Compound  Symmetry  System  Functional  Silicon heat of solution [eV]  Solution enthalpy ΔH_sol of Si at the solid solubility limit [eV]  Relaxation volume of the Si solute [Å3]
Hf2Zr2N3  C2/m  dilute Si dopant  PBEsol  1.34  3.43  13.4